Calculated properties

| Formula | Case | Theory | Remark | Ea (forward) [eV] | Reverse barrier [eV] | Energy difference between final and initial states, E_f − Ei [eV] |
|---|---|---|---|---|---|---|
| an O dangling bond (backed by one Si) near the interface of SiO2 on Si(111) (model 2) | 0.7 Å into the amorphous SiO2 from interface 2, total charge 0, reaction: O-H → bare O + H in a nearby bond | DFT-HSE06 | one path at one site in one model; not checked against measurements | 2.93 | 0.74 | 2.20 |